First-principles data

Ca4PdPt in P4/mmm; DFT-r2SCAN; interband ε_2 at 0.5 eV 17; interband ε_2 at 0.75 eV 27; interband ε_2 at 1 eV 31; interband ε_2 at 1.25 eV 34; interband ε_2 at 1.5 eV 30; interband ε_2 at 2 eV 14